Computed values

Crystal; Space group; Method; Result
Er₂ReB₆; Pbam; r2SCAN; "nearest neighbours (B–B) 1.73 Å; nearest neighbours (Re–B) 2.34 Å; nearest neighbours (Er–B) 2.58 Å"
La4PtAgAu2; R-3m; r2SCAN; "width of hyperbolic range 0.00 eV; mean interband ε2 from 800 to 2500 nm 26"
Ta₄Nb₅Au; P4/mmm; r2SCAN; "electrons per atom (filled shells, Ta 5d) 4.0; band centre from the Fermi level (filled shells, Ta 5d) -1.70 eV; electrons per atom (filled shells, Nb 4d) 4.3; band centre from the Fermi level (filled shells, Nb 4d) -1.81 eV; electrons per atom (filled shells, Au 5d) 9.5; band centre from the Fermi level (filled shells, Au 5d) -5.46 eV"
KCoPO₄·H₂O; Pc; r2SCAN+U; elastic constant (C46) 2.3 GPa